Relaxed structures from a DFT study of Cl substituting for Si at the coincidence interface of tetragonal MoSi2(110) with Ru(0001)

They can include metastable forms and reference structures, such as a clean host or a free molecule. Learned potentials proposed many of the starting structures, and made any amorphous part.

A periodic cell (ClMo42Ru76Si83), relaxed in r2SCAN with the first 40 atoms held:
202
Lattice="11.2827 3.9183 0 2.2264 11.755 0 -0.1415 0.4858 22.0889" pbc="T T T"
Ru 4.517 6.763 18.339
Ru 7.718 11.385 18.328
Ru 2.118 11.882 18.348
Ru 8.414 4.146 18.404
Ru 5.794 4.339 18.433
Ru 3.049 4.601 18.406
Ru 10.044 6.391 18.44
Ru 10.327 11.201 18.42
Ru 9.198 13.716 18.431
Ru 4.152 2.087 18.53
Ru 1.459 2.294 18.458
Ru 1.868 7.049 18.457
Ru 11.603 8.72 18.48
Ru 8.821 8.961 18.473
Ru 7.291 6.722 18.571
Ru 6.128 9.218 18.63
Ru 3.401 9.275 18.559
Ru 4.854 11.588 18.589
Ru 11.992 13.379 18.613
Si 0.218 2.161 20.59
Si 4.746 4.825 20.564
Si 9.343 4.796 20.554
Si 2.537 6.048 20.6
Si 4.74 10 20.601
Si 9.266 10.03 20.606
Si 9.257 12.56 20.561
Mo 2.497 3.477 20.746
Mo 4.809 7.426 20.72
Si 2.464 8.647 20.668
Si 7.117 8.63 20.689
Mo 2.495 11.251 20.725
Mo 6.958 11.342 20.727
Mo 11.532 11.267 20.733
Si 4.717 12.712 20.682
Si 4.84 2.19 20.785
Mo 7.038 3.479 20.784
Si 7.064 5.976 20.786
Mo 9.29 7.379 20.767
Si 11.446 14.008 20.783
Si 11.501 8.676 20.881
Si 3.81 6.264 0.836
Si 6.033 10.173 0.838
Si 3.767 11.466 0.844
Si 8.276 11.476 0.835
Si 1.539 2.336 0.87
Si 6.081 2.348 0.896
Si 3.796 3.641 0.857
Si 8.324 3.638 0.861
Mo 10.582 4.94 0.886
Mo 1.55 4.952 0.88
Mo 6.05 4.954 0.888
Si 8.325 6.253 0.882
Si 10.538 7.545 0.916
Si 1.524 7.551 0.858
Si 6.05 7.561 0.862
Mo 3.792 8.858 0.863
Mo 8.294 8.878 0.869
Si 10.561 10.174 0.857
Mo 6.02 12.789 0.872
Mo 10.549 12.764 0.875
Si 12.825 14.088 0.869
Si 0.42 1.677 3.127
Mo 2.684 2.996 3.136
Mo 7.207 2.992 3.132
Si 4.949 4.306 3.137
Si 9.475 4.305 3.127
Si 2.673 5.6 3.136
Si 7.181 5.598 3.127
Mo 4.934 6.909 3.134
Mo 9.45 6.911 3.141
Si 2.687 8.221 3.116
Si 7.197 8.226 3.122
Si 11.724 8.225 3.138
Si 4.914 9.515 3.114
Si 9.432 9.519 3.122
Mo 2.667 10.827 3.129
Mo 7.176 10.829 3.122
Mo 11.701 10.827 3.13
Si 4.926 12.14 3.129
Si 9.443 12.138 3.118
Si 7.156 13.436 3.126
Si 11.684 13.432 3.104
Si 1.583 2.349 5.409
Si 6.097 2.357 5.389
Si 3.81 3.641 5.402
Si 8.34 3.651 5.378
Mo 1.562 4.956 5.399
Mo 6.081 4.958 5.392
Mo 10.599 4.957 5.394
Si 3.827 6.266 5.393
Si 8.347 6.269 5.399
Si 1.549 7.561 5.381
Si 6.055 7.561 5.386
Si 10.581 7.559 5.402
Mo 3.806 8.87 5.381
Mo 8.337 8.865 5.376
Si 6.069 10.186 5.391
Si 10.599 10.183 5.391
Si 3.795 11.481 5.387
Si 8.295 11.475 5.355
Mo 6.053 12.803 5.377
Mo 10.581 12.796 5.362
Si 12.852 14.108 5.382
Si 9.474 12.156 7.519
Mo 7.237 3.017 7.62
Si 7.235 8.25 7.612
Mo 7.169 10.824 7.552
Mo 11.727 10.839 7.64
Si 7.195 13.432 7.642
Si 11.703 13.448 7.61
Si 0.459 1.69 7.684
Mo 2.712 2.99 7.669
Si 4.971 4.31 7.664
Si 9.497 4.318 7.677
Si 2.692 5.596 7.689
Si 7.215 5.618 7.664
Mo 4.947 6.914 7.657
Mo 9.476 6.92 7.667
Si 2.699 8.225 7.66
Si 11.735 8.217 7.666
Si 4.946 9.53 7.653
Si 9.454 9.55 7.652
Mo 2.693 10.833 7.652
Si 4.958 12.143 7.676
Si 6.203 2.432 9.802
Si 6.147 7.62 9.772
Mo 8.351 8.99 9.847
Mo 10.565 12.779 9.8
Si 12.773 14.082 9.818
Mo 1.582 4.885 9.893
Mo 10.651 4.928 9.881
Mo 6.097 5.016 9.884
Si 10.49 7.655 9.926
Mo 3.827 8.873 9.877
Si 10.754 10.219 9.911
Si 3.861 11.41 9.949
Mo 6.143 12.83 9.867
Si 1.611 2.307 10.027
Si 3.891 3.665 9.975
Si 8.35 6.247 10.004
Si 3.817 6.308 9.997
Cl 8.443 11.548 10.049
Si 8.39 3.721 10.091
Si 1.614 7.536 10.081
Si 6.052 10.173 10.064
Ru 5.544 2.813 11.988
Ru 11.418 7.015 11.971
Ru 2.86 3.013 12.062
Ru 4.358 5.254 12.125
Ru 8.691 7.287 12.144
Ru 10.19 9.531 12.101
Ru 2.083 10.222 12.11
Ru 3.575 12.46 12.088
Ru 7.202 5.045 12.22
Ru 5.906 7.499 12.154
Ru 3.192 7.713 12.212
Ru 4.774 10.007 12.194
Ru 11.729 11.877 12.172
Ru 9.078 12.072 12.231
Ru 10.564 14.269 12.178
Ru 9.809 4.852 12.275
Ru 1.689 5.539 12.283
Ru 7.442 9.789 12.255
Ru 6.298 12.184 12.3
Ru 10.023 6.464 14.245
Ru 4.528 6.818 14.25
Ru 11.538 8.676 14.246
Ru 10.361 11.129 14.248
Ru 2.151 11.79 14.241
Ru 11.925 13.444 14.249
Ru 9.123 13.684 14.245
Ru 4.187 2.088 14.252
Ru 1.466 2.302 14.257
Ru 8.431 4.128 14.335
Ru 5.75 4.356 14.268
Ru 2.975 4.543 14.253
Ru 7.27 6.656 14.251
Ru 1.792 7.073 14.34
Ru 8.809 8.895 14.296
Ru 6.048 9.089 14.277
Ru 3.341 9.315 14.284
Ru 7.618 11.359 14.334
Ru 4.862 11.582 14.299
Ru 2.883 2.989 16.344
Ru 9.884 4.866 16.289
Ru 4.434 5.224 16.276
Ru 11.766 11.87 16.349
Ru 9.086 12.094 16.284
Ru 5.59 2.778 16.374
Ru 7.156 5.114 16.384
Ru 1.697 5.473 16.378
Ru 11.452 7.118 16.375
Ru 8.71 7.326 16.356
Ru 5.968 7.536 16.388
Ru 3.254 7.759 16.356
Ru 10.247 9.576 16.386
Ru 7.486 9.765 16.374
Ru 4.77 10.001 16.378
Ru 2.051 10.219 16.381
Ru 6.299 12.275 16.387
Ru 3.585 12.476 16.354
Ru 10.626 14.292 16.372

A periodic cell (ClMo42Ru76Si83), relaxed in r2SCAN with the first 40 atoms held:
202
Lattice="11.2827 3.9183 0 2.2264 11.755 0 -0.1415 0.4858 22.0889" pbc="T T T"
Ru 4.517 6.763 18.339
Ru 7.718 11.385 18.328
Ru 2.118 11.882 18.348
Ru 8.414 4.146 18.404
Ru 5.794 4.339 18.433
Ru 3.049 4.601 18.406
Ru 10.044 6.391 18.44
Ru 10.327 11.201 18.42
Ru 9.198 13.716 18.431
Ru 4.152 2.087 18.53
Ru 1.459 2.294 18.458
Ru 1.868 7.049 18.457
Ru 11.603 8.72 18.48
Ru 8.821 8.961 18.473
Ru 7.291 6.722 18.571
Ru 6.128 9.218 18.63
Ru 3.401 9.275 18.559
Ru 4.854 11.588 18.589
Ru 11.992 13.379 18.613
Si 0.218 2.161 20.59
Si 4.746 4.825 20.564
Si 9.343 4.796 20.554
Si 2.537 6.048 20.6
Si 4.74 10 20.601
Si 9.266 10.03 20.606
Si 9.257 12.56 20.561
Mo 2.497 3.477 20.746
Mo 4.809 7.426 20.72
Si 2.464 8.647 20.668
Si 7.117 8.63 20.689
Mo 2.495 11.251 20.725
Mo 6.958 11.342 20.727
Mo 11.532 11.267 20.733
Si 4.717 12.712 20.682
Si 4.84 2.19 20.785
Mo 7.038 3.479 20.784
Si 7.064 5.976 20.786
Mo 9.29 7.379 20.767
Si 11.446 14.008 20.783
Si 11.501 8.676 20.881
Si 3.778 6.274 0.833
Si 6.003 10.185 0.835
Si 3.734 11.477 0.846
Si 8.244 11.486 0.84
Si 1.507 2.345 0.869
Si 6.048 2.358 0.896
Si 3.764 3.65 0.86
Si 8.29 3.647 0.866
Mo 10.548 4.949 0.889
Mo 1.518 4.961 0.883
Mo 6.018 4.962 0.887
Si 8.292 6.264 0.881
Si 1.49 7.561 0.857
Si 6.018 7.571 0.86
Si 10.505 7.555 0.916
Mo 3.76 8.867 0.864
Mo 8.261 8.887 0.87
Si 10.528 10.184 0.853
Mo 5.988 12.799 0.874
Mo 10.516 12.773 0.878
Si 12.792 14.098 0.872
Si 0.358 1.694 3.129
Mo 2.623 3.013 3.139
Mo 7.143 3.011 3.141
Si 4.888 4.325 3.137
Si 9.411 4.323 3.13
Si 2.611 5.618 3.135
Si 7.119 5.616 3.129
Mo 4.872 6.929 3.132
Mo 9.386 6.93 3.143
Si 2.625 8.242 3.109
Si 7.134 8.245 3.116
Si 11.661 8.243 3.134
Si 4.858 9.538 3.104
Si 9.367 9.538 3.122
Mo 2.605 10.845 3.132
Mo 11.635 10.845 3.132
Mo 7.116 10.851 3.13
Si 4.865 12.161 3.129
Si 9.379 12.159 3.124
Si 11.616 13.45 3.119
Si 7.095 13.456 3.132
Si 1.492 2.382 5.404
Si 6.01 2.383 5.404
Si 3.72 3.672 5.407
Si 8.243 3.676 5.395
Mo 1.471 4.987 5.392
Mo 5.988 4.985 5.396
Mo 10.511 4.981 5.396
Si 3.736 6.291 5.381
Si 8.257 6.292 5.399
Si 1.45 7.585 5.363
Si 5.966 7.586 5.387
Si 10.491 7.585 5.399
Mo 3.726 8.905 5.371
Mo 8.234 8.898 5.377
Si 5.986 10.219 5.392
Si 10.5 10.213 5.381
Si 3.706 11.513 5.393
Si 8.21 11.509 5.387
Mo 5.964 12.827 5.393
Mo 10.483 12.82 5.383
Si 12.756 14.137 5.379
Si 2.619 8.284 7.529
Mo 4.827 6.944 7.647
Si 7.111 8.265 7.613
Si 9.316 9.555 7.612
Mo 7.075 10.873 7.63
Mo 11.604 10.874 7.622
Si 9.327 12.184 7.65
Si 11.575 13.5 7.615
Si 0.35 1.737 7.681
Mo 2.581 3.052 7.673
Mo 7.112 3.055 7.653
Si 4.856 4.346 7.674
Si 9.381 4.361 7.687
Si 2.571 5.639 7.687
Si 7.098 5.644 7.673
Mo 9.366 6.954 7.651
Si 11.608 8.258 7.665
Si 4.835 9.569 7.668
Mo 2.575 10.873 7.653
Si 4.835 12.191 7.67
Si 7.06 13.484 7.652
Si 5.946 7.657 9.759
Si 10.276 10.303 9.779
Mo 10.477 12.817 9.804
Si 8.265 14.05 9.827
Mo 1.387 5.042 9.883
Mo 5.973 5.013 9.896
Mo 10.535 5.033 9.877
Cl 1.385 7.623 9.943
Mo 3.664 8.898 9.858
Mo 8.182 8.911 9.852
Si 3.725 11.405 9.92
Mo 5.939 12.874 9.882
Si 12.605 14.293 9.9
Si 1.498 2.398 10.027
Si 3.717 3.758 9.97
Si 8.22 6.281 9.992
Si 10.389 7.684 9.96
Si 5.975 10.208 10.032
Si 8.227 3.758 10.087
Si 3.767 6.289 10.118
Si 8.109 11.521 10.113
Ru 11.475 7.06 11.993
Ru 10.317 9.515 11.979
Ru 3.651 12.489 12
Ru 5.623 2.837 12.062
Ru 2.935 3.011 12.102
Ru 8.776 7.258 12.127
Ru 2.149 10.186 12.109
Ru 7.258 5.025 12.213
Ru 4.467 5.237 12.233
Ru 6.017 7.467 12.156
Ru 7.524 9.823 12.197
Ru 4.831 9.992 12.168
Ru 11.82 11.865 12.168
Ru 9.175 12.091 12.209
Ru 10.627 14.274 12.185
Ru 9.901 4.812 12.302
Ru 1.813 5.485 12.307
Ru 3.312 7.695 12.26
Ru 6.405 12.179 12.252
Ru 4.226 2.077 14.243
Ru 11.592 8.689 14.243
Ru 10.424 11.109 14.22
Ru 11.972 13.425 14.247
Ru 9.175 13.683 14.248
Ru 1.5 2.306 14.257
Ru 8.485 4.129 14.344
Ru 5.812 4.349 14.298
Ru 3.031 4.529 14.3
Ru 10.077 6.456 14.252
Ru 7.341 6.648 14.254
Ru 4.606 6.836 14.277
Ru 1.851 7.067 14.34
Ru 8.864 8.895 14.253
Ru 6.111 9.098 14.251
Ru 3.4 9.32 14.3
Ru 7.684 11.36 14.318
Ru 4.916 11.583 14.26
Ru 2.219 11.778 14.251
Ru 9.916 4.864 16.291
Ru 4.471 5.226 16.291
Ru 11.792 11.864 16.348
Ru 9.12 12.085 16.275
Ru 3.62 12.471 16.349
Ru 5.616 2.767 16.372
Ru 2.912 2.974 16.353
Ru 7.19 5.117 16.388
Ru 1.717 5.473 16.382
Ru 11.478 7.12 16.376
Ru 8.741 7.333 16.351
Ru 6.006 7.545 16.388
Ru 3.283 7.767 16.366
Ru 10.266 9.577 16.382
Ru 7.522 9.768 16.36
Ru 4.807 10.007 16.372
Ru 2.08 10.216 16.385
Ru 6.33 12.268 16.374
Ru 10.66 14.286 16.377

A periodic cell (ClMo42Ru76Si83), relaxed in r2SCAN with the first 40 atoms held:
202
Lattice="11.2827 3.9183 0 2.2264 11.755 0 -0.1415 0.4858 22.0889" pbc="T T T"
Ru 4.517 6.763 18.339
Ru 7.718 11.385 18.328
Ru 2.118 11.882 18.348
Ru 8.414 4.146 18.404
Ru 5.794 4.339 18.433
Ru 3.049 4.601 18.406
Ru 10.044 6.391 18.44
Ru 10.327 11.201 18.42
Ru 9.198 13.716 18.431
Ru 4.152 2.087 18.53
Ru 1.459 2.294 18.458
Ru 1.868 7.049 18.457
Ru 11.603 8.72 18.48
Ru 8.821 8.961 18.473
Ru 7.291 6.722 18.571
Ru 6.128 9.218 18.63
Ru 3.401 9.275 18.559
Ru 4.854 11.588 18.589
Ru 11.992 13.379 18.613
Si 0.218 2.161 20.59
Si 4.746 4.825 20.564
Si 9.343 4.796 20.554
Si 2.537 6.048 20.6
Si 4.74 10 20.601
Si 9.266 10.03 20.606
Si 9.257 12.56 20.561
Mo 2.497 3.477 20.746
Mo 4.809 7.426 20.72
Si 2.464 8.647 20.668
Si 7.117 8.63 20.689
Mo 2.495 11.251 20.725
Mo 6.958 11.342 20.727
Mo 11.532 11.267 20.733
Si 4.717 12.712 20.682
Si 4.84 2.19 20.785
Mo 7.038 3.479 20.784
Si 7.064 5.976 20.786
Mo 9.29 7.379 20.767
Si 11.446 14.008 20.783
Si 11.501 8.676 20.881
Si 3.804 6.264 0.833
Si 6.028 10.172 0.84
Si 3.759 11.462 0.843
Si 8.269 11.473 0.838
Si 1.531 2.333 0.86
Si 6.074 2.344 0.894
Si 3.791 3.639 0.851
Si 8.315 3.634 0.859
Mo 10.572 4.937 0.883
Mo 1.543 4.95 0.88
Mo 6.043 4.952 0.886
Si 8.316 6.252 0.879
Si 1.515 7.55 0.86
Si 10.529 7.543 0.913
Si 6.043 7.56 0.86
Mo 3.785 8.856 0.867
Mo 8.287 8.877 0.871
Si 10.554 10.173 0.856
Mo 6.013 12.787 0.873
Mo 10.541 12.761 0.88
Si 12.816 14.083 0.871
Si 0.403 1.669 3.113
Mo 2.673 2.991 3.128
Mo 7.191 2.986 3.136
Si 4.94 4.305 3.125
Si 9.452 4.294 3.109
Si 2.661 5.6 3.129
Si 7.168 5.595 3.125
Mo 4.92 6.909 3.134
Mo 9.434 6.909 3.138
Si 2.672 8.219 3.118
Si 7.184 8.224 3.121
Si 11.71 8.223 3.126
Si 4.901 9.511 3.117
Si 9.417 9.518 3.123
Mo 2.651 10.82 3.131
Mo 7.165 10.827 3.133
Mo 11.686 10.822 3.136
Si 4.913 12.135 3.121
Si 9.43 12.134 3.129
Si 7.147 13.43 3.124
Si 11.664 13.423 3.122
Si 1.571 2.349 5.365
Si 6.085 2.35 5.398
Si 3.809 3.647 5.361
Si 8.313 3.639 5.386
Mo 1.548 4.948 5.386
Mo 10.567 4.942 5.361
Mo 6.063 4.955 5.389
Si 3.806 6.264 5.387
Si 8.325 6.261 5.399
Si 1.526 7.554 5.387
Si 6.034 7.556 5.387
Si 10.555 7.554 5.38
Mo 3.788 8.869 5.394
Mo 8.311 8.867 5.387
Si 6.057 10.183 5.394
Si 10.575 10.184 5.396
Si 3.773 11.468 5.372
Si 8.285 11.476 5.393
Mo 6.036 12.795 5.382
Mo 10.555 12.785 5.39
Si 12.824 14.096 5.395
Si 0.39 1.659 7.494
Mo 2.66 2.987 7.607
Mo 7.203 3.015 7.647
Si 7.208 8.238 7.615
Si 11.677 8.243 7.621
Mo 7.168 10.839 7.636
Si 4.936 12.11 7.639
Si 7.17 13.448 7.634
Si 11.668 13.428 7.633
Si 4.949 4.304 7.673
Si 9.469 4.306 7.691
Si 2.666 5.594 7.679
Si 7.194 5.607 7.657
Mo 4.916 6.901 7.651
Mo 9.467 6.902 7.655
Si 2.668 8.213 7.673
Si 4.922 9.518 7.667
Si 9.423 9.528 7.657
Mo 2.671 10.836 7.654
Mo 11.705 10.817 7.651
Si 9.431 12.14 7.667
Cl 1.65 2.379 9.715
Si 6.102 7.59 9.758
Mo 8.293 8.907 9.841
Mo 10.571 12.782 9.837
Mo 6.029 12.881 9.823
Si 8.403 13.999 9.848
Si 12.762 14.091 9.829
Mo 1.548 4.814 9.858
Mo 6.113 5.006 9.878
Mo 10.688 4.969 9.872
Mo 3.807 8.842 9.873
Si 10.544 10.283 9.855
Si 8.344 6.238 10.001
Si 3.789 6.29 10.023
Si 10.419 7.661 10.049
Si 6.074 10.2 10.05
Si 3.985 3.741 10.077
Si 8.386 3.724 10.106
Si 1.566 7.493 10.096
Si 3.813 11.327 10.072
Si 8.234 11.475 10.062
Ru 5.543 2.863 11.994
Ru 2.82 3.028 12.094
Ru 10.252 9.514 12.054
Ru 2.103 10.232 12.107
Ru 7.217 5.049 12.214
Ru 4.402 5.285 12.159
Ru 1.73 5.566 12.236
Ru 11.396 7.018 12.153
Ru 8.708 7.282 12.152
Ru 5.927 7.517 12.157
Ru 3.218 7.726 12.219
Ru 7.496 9.844 12.183
Ru 4.801 10.014 12.182
Ru 11.74 11.895 12.196
Ru 9.132 12.102 12.213
Ru 6.338 12.195 12.222
Ru 3.546 12.463 12.203
Ru 10.567 14.279 12.201
Ru 9.835 4.843 12.276
Ru 4.187 2.092 14.229
Ru 2.987 4.551 14.245
Ru 11.562 8.698 14.239
Ru 10.373 11.118 14.245
Ru 1.477 2.309 14.284
Ru 8.443 4.14 14.347
Ru 5.768 4.364 14.274
Ru 10.016 6.457 14.272
Ru 7.279 6.659 14.257
Ru 4.548 6.842 14.26
Ru 1.808 7.076 14.336
Ru 8.817 8.909 14.275
Ru 6.083 9.111 14.259
Ru 3.364 9.325 14.287
Ru 7.634 11.379 14.312
Ru 4.898 11.588 14.287
Ru 2.15 11.782 14.273
Ru 11.937 13.449 14.262
Ru 9.124 13.695 14.257
Ru 9.885 4.868 16.299
Ru 4.441 5.231 16.276
Ru 11.774 11.868 16.348
Ru 9.091 12.094 16.277
Ru 5.592 2.782 16.37
Ru 2.898 2.993 16.351
Ru 7.163 5.119 16.388
Ru 1.707 5.478 16.372
Ru 11.457 7.13 16.381
Ru 8.711 7.339 16.355
Ru 5.978 7.549 16.391
Ru 3.258 7.766 16.358
Ru 10.251 9.578 16.378
Ru 7.497 9.779 16.364
Ru 4.787 10.006 16.375
Ru 2.06 10.214 16.389
Ru 6.316 12.281 16.379
Ru 3.6 12.471 16.36
Ru 10.633 14.294 16.376

A slab (ClMo42Ru76Si83), relaxed in r2SCAN with the first 40 atoms held:
202
Lattice="11.2827 3.9183 0 2.2264 11.755 0 0 0 32.8" pbc="T T F"
Ru 11.174 4.045 12.641
Ru 4.517 6.763 12.632
Ru 7.718 11.385 12.621
Ru 8.414 4.146 12.697
Ru 5.794 4.339 12.726
Ru 3.049 4.601 12.699
Ru 10.044 6.391 12.733
Ru 10.327 11.201 12.713
Ru 9.198 13.716 12.724
Ru 4.152 2.087 12.823
Ru 1.459 2.294 12.751
Ru 1.868 7.049 12.75
Ru 11.603 8.72 12.773
Ru 8.821 8.961 12.766
Ru 7.291 6.722 12.864
Ru 6.128 9.218 12.923
Ru 3.401 9.275 12.852
Ru 4.854 11.588 12.882
Ru 11.992 13.379 12.906
Si 9.343 4.796 14.847
Si 4.746 4.825 14.857
Si 2.537 6.048 14.893
Si 11.501 6.079 14.883
Si 4.74 10 14.894
Si 9.266 10.03 14.899
Si 9.257 12.56 14.854
Si 2.491 0.957 14.975
Mo 2.497 3.477 15.039
Mo 4.809 7.426 15.013
Si 2.464 8.647 14.961
Si 7.117 8.63 14.982
Mo 2.495 11.251 15.018
Mo 6.958 11.342 15.02
Mo 11.532 11.267 15.026
Si 4.84 2.19 15.078
Mo 7.038 3.479 15.077
Si 7.064 5.976 15.079
Mo 9.29 7.379 15.06
Si 11.446 14.008 15.076
Si 11.501 8.676 15.174
Ru 1.372 0.729 6.511
Ru 5.635 2.796 6.507
Ru 2.915 2.999 6.505
Ru 9.909 4.867 6.518
Ru 7.189 5.071 6.51
Ru 4.447 5.258 6.515
Ru 1.715 5.476 6.505
Ru 11.454 7.127 6.506
Ru 8.716 7.33 6.509
Ru 5.991 7.541 6.511
Ru 3.256 7.749 6.511
Ru 10.263 9.6 6.507
Ru 7.521 9.809 6.509
Ru 4.792 10.016 6.5
Ru 2.057 10.22 6.51
Ru 11.8 11.878 6.505
Ru 9.079 12.08 6.518
Ru 6.332 12.277 6.51
Ru 10.61 14.334 6.508
Ru 4.211 2.101 8.541
Ru 1.479 2.312 8.54
Ru 11.229 3.955 8.535
Ru 8.477 4.163 8.547
Ru 5.771 4.367 8.541
Ru 3.005 4.573 8.527
Ru 10.03 6.458 8.531
Ru 7.293 6.658 8.547
Ru 4.568 6.859 8.534
Ru 1.827 7.06 8.541
Ru 11.568 8.707 8.527
Ru 8.835 8.914 8.539
Ru 6.091 9.121 8.54
Ru 3.371 9.335 8.532
Ru 10.39 11.171 8.528
Ru 7.628 11.384 8.539
Ru 4.909 11.586 8.538
Ru 11.926 13.449 8.547
Ru 9.183 13.671 8.54
Ru 1.383 0.716 10.646
Ru 2.902 2.999 10.631
Ru 9.895 4.87 10.579
Ru 4.45 5.242 10.569
Ru 8.72 7.341 10.646
Ru 3.259 7.77 10.639
Ru 7.504 9.788 10.649
Ru 11.8 11.87 10.638
Ru 9.088 12.091 10.573
Ru 5.611 2.781 10.662
Ru 7.18 5.116 10.667
Ru 1.713 5.489 10.664
Ru 11.46 7.13 10.671
Ru 5.987 7.553 10.669
Ru 10.257 9.593 10.675
Ru 4.79 10.015 10.658
Ru 2.063 10.216 10.676
Ru 6.318 12.282 10.669
Ru 10.644 14.311 10.664
Si 3.642 4.12 17.244
Si 8.167 4.116 17.25
Si 3.656 6.745 17.221
Mo 3.637 9.338 17.25
Si 5.88 10.653 17.228
Si 10.404 10.654 17.246
Si 3.611 11.945 17.231
Si 12.65 11.949 17.248
Si 8.121 11.955 17.228
Mo 3.638 1.513 17.256
Si 1.382 2.815 17.252
Si 5.926 2.826 17.281
Mo 1.395 5.432 17.264
Mo 5.894 5.433 17.269
Mo 10.424 5.419 17.271
Si 8.167 6.734 17.268
Si 5.895 8.041 17.25
Si 10.38 8.026 17.301
Mo 8.138 9.358 17.255
Mo 10.393 13.243 17.261
Si 12.667 14.566 17.259
Si 4.765 2.154 19.516
Mo 2.517 3.469 19.518
Mo 7.037 3.465 19.521
Si 4.783 4.782 19.526
Si 9.3 4.777 19.516
Si 2.509 6.079 19.528
Si 7.014 6.074 19.521
Si 11.533 6.068 19.511
Mo 4.766 7.385 19.519
Mo 9.277 7.388 19.527
Si 2.519 8.695 19.512
Si 7.025 8.701 19.516
Si 11.55 8.699 19.518
Si 4.749 9.989 19.512
Si 9.258 9.994 19.525
Mo 2.497 11.299 19.517
Mo 7.01 11.305 19.518
Mo 11.53 11.3 19.521
Si 4.758 12.612 19.517
Si 9.274 12.611 19.52
Si 11.511 13.903 19.511
Mo 3.649 1.509 21.771
Si 1.394 2.817 21.773
Si 5.917 2.818 21.779
Si 3.64 4.118 21.779
Si 8.157 4.117 21.781
Mo 1.377 5.425 21.768
Mo 5.904 5.422 21.78
Mo 10.416 5.426 21.767
Si 3.654 6.743 21.802
Si 8.154 6.734 21.8
Si 5.884 8.033 21.789
Si 10.398 8.033 21.783
Mo 3.631 9.347 21.775
Mo 8.139 9.34 21.788
Si 5.889 10.65 21.792
Si 10.405 10.653 21.784
Si 3.618 11.946 21.778
Si 8.129 11.95 21.781
Si 12.652 11.954 21.778
Mo 10.396 13.26 21.771
Si 12.66 14.571 21.776
Si 4.77 2.161 24.049
Mo 2.515 3.467 24.014
Mo 7.046 3.461 24.014
Si 2.475 6.06 24.008
Si 11.535 6.067 24.049
Mo 4.734 7.364 24.004
Mo 9.297 7.37 24.023
Mo 2.5 11.304 24.01
Mo 7.009 11.325 24.023
Mo 11.52 11.305 24.023
Si 4.765 12.618 24.05
Si 4.802 4.777 24.075
Si 9.307 4.776 24.054
Si 7.003 6.093 24.116
Si 2.518 8.71 24.072
Si 7.008 8.685 24.126
Si 11.539 8.698 24.059
Si 4.763 9.965 24.109
Si 9.24 9.98 24.068
Si 9.28 12.618 24.065
Si 11.51 13.903 24.053
Mo 3.656 1.542 26.197
Mo 1.369 5.435 26.201
Mo 10.441 5.394 26.203
Si 3.587 6.733 26.166
Mo 8.141 9.34 26.233
Mo 10.393 13.27 26.217
Si 1.409 2.833 26.277
Si 5.924 2.896 26.269
Si 3.599 4.114 26.271
Si 8.159 4.121 26.266
Mo 5.91 5.434 26.275
Si 8.208 6.747 26.334
Si 10.379 7.994 26.295
Mo 3.63 9.369 26.25
Si 10.38 10.637 26.267
Si 5.921 10.692 26.335
Si 12.611 11.948 26.293
Si 3.642 11.962 26.259
Si 8.096 11.967 26.289
Si 12.719 14.547 26.256
Cl 4.827 7.028 28.095
